Computed values

formula, space group, system, theory, out-of-plane strain ε_⊥ for the (0001) orientation [%]
WMoSe₄, P6̄m2, under biaxial strain of +3.6% in the (0001) plane, PBE+D3(BJ), -1.348
TaNbV₃Mn, R3m, under biaxial strain of +1% in the (0001) plane, DFT-PBE, -1.013
Zr₃NbC₄, R3̄m, under biaxial strain of +1% in the (0001) plane, DFT-PBE, -0.573
Ta₂W₂Se₅Te₃, P3m1, under biaxial strain of +3% in the (0001) plane, rev-vdW-DF2, -1.315
TlGaSeTe, P-6m2, -3% biaxial strain in the (0001) plane, PBE+D3(BJ), 2.322
InGa₂N₃, R3, under biaxial strain of -2.4% in the (0001) plane, DFT-PBE, 1.325
AgAlPt3O8, R3m, -1% biaxial strain in the (0001) plane, DFT-PBEsol, 1.116
Ge₃Hf₃N₈, P6̄, under biaxial strain of +2% in the (0001) plane, DFT-PBEsol, -1.195